[r2SCAN+rVV10] amorphous SiO2 with a surface OH density of 4.1 nm⁻², etch step (*O)Si(OH)3 + H3PO4(g) → *OH + Si(OH)3(OPO(OH)2)(g) (H3PO4 breaking the last Si-O back bond; once the site has reacted with 2 H2O), Si site, reactant r(Si-O) = 1.61, 1.61, 1.63, 1.65 Å, rupture of the 1.63 Å bond, A_cell = 1.45 nm² (remark: one patch of a glass that a learned potential made; one site of one small amorphous model; the surface is metastable, as it has a lower form; charges from the smooth valence density): Bader charge of the reacting Si atom at the transition state = 3.22 e, Bader charge of the reacting H atom at the transition state = 0.68 e
[r2SCAN+rVV10] pristine β-Si3N4(10-10), etch step *NH + HBr(g) → Br (on 1 Si) + *NH-H (HBr splitting its H-Br bond; once the site has reacted with 1 HBr), supercell cross-section 1.32 nm² (remark: charges from the smooth valence density): Bader charge of the reacting Si atom at the transition state = 3.09 e, Bader charge of the reacting N atom at the transition state = -2.17 e, Bader charge of the reacting Br atom at the transition state = -0.22 e, Bader charge of the reacting H atom at the transition state = 0.27 e